| Compound | Symmetry | Method | CBM effective mass [m_e] |
|---|---|---|---|
| thallium lanthanum cadmium selenide (TlLaCd3Se5) | P3m1 | r2SCAN+rVV10 | 0.17 |
| BrIPd | I41 | r2SCAN+rVV10 | 1.09 |
| ScIn3O6 | R3 | r²SCAN | 0.30 |
| N4Si2W | P63/mmc | r²SCAN | 0.51 |
| Ac2ZnO4 | Cmce | r²SCAN | 0.60 |
| ScSI | Pmmn | r²SCAN | 2.13 |
| La2ZnSnO6 | R-3 | r²SCAN | 0.56 |
| ZrSnS4 | P2/m | r²SCAN | 0.42 |
| BiBr3 | C2/m | r2SCAN+rVV10 | 0.73 |
| calcium ferrite-type strontium indium oxide | - | r²SCAN | 0.28 |
| Cd2Ge3O9Zn | P-3 | r²SCAN | 0.25 |
| BaO7Te2Zn | Ama2 | r²SCAN | 1.12 |
| silver tetrathiotungstate | I-42m | r²SCAN | 2.32 |
| potassium lanthanum cadmium oxide (KLaCdO3) | R3m | r²SCAN | 0.46 |
| cubic caesium tin bromide | Pm-3m | r2SCAN+rVV10 | 0.27 |
| HgMnS2 | R3m | r2SCAN+rVV10 | 0.18 |
| PIN | Amm2 | r²SCAN | 0.97 |
| Cd3(BO3)2 | C2/m | r²SCAN | 0.42 |
| ordered InTe0.25Se0.75 | P3m1 | r2SCAN+rVV10 | 0.12 |
| lutetium indium gallium oxide (LuInGa2O6) | Cm | r²SCAN | 0.30 |
| zirconium(II) iodide | R3m | r2SCAN+rVV10 | 0.59 |
| ClOTl3 | P63/mmc | r²SCAN | 0.35 |
| Si2ON2 | Cmc21 | r²SCAN | 0.47 |
| Ge4HBr3·2H2O | P1 | r2SCAN+rVV10 | 0.11 |
| lithium copper bromide (LiCu5Br6) | P3m1 | r²SCAN | 0.35 |
| strontium lead sulfide (SrPbS2) | I41/amd | r²SCAN | 0.33 |
| lead(II) titanate | Amm2 | r²SCAN | 1.04 |
| beryllium monosulfide | P42/mnm | r²SCAN | 0.46 |
| mercuric bromoiodide | Pmmn | r2SCAN+D4 | 0.25 |
| Br4HfI2Zr2 | Cm | r²SCAN | 0.68 |
| Zn2Al3Sb3Se2 | Imm2 | r²SCAN | 0.14 |
| GaAsCl | P-3m1 | r2SCAN+rVV10 | 0.17 |